DFT results

## gallium vanadate (GaVO4) (space group No. 65)
MACE-MPA-0 (machine-learned potential) results
remark: without LO-TO splitting
highest-frequency Γ mode without LO–TO splitting: 736 cm^-1